Computed values

Formula; Symmetry; Case; Functional; rms displacement of Sr along one axis at 298 K from a machine-learned potential [Å]
SrCdSbH; P-3m1; element: Sr; PET-OMAD, harmonic, on a structure that the potential relaxed and DFT didn't; 0.162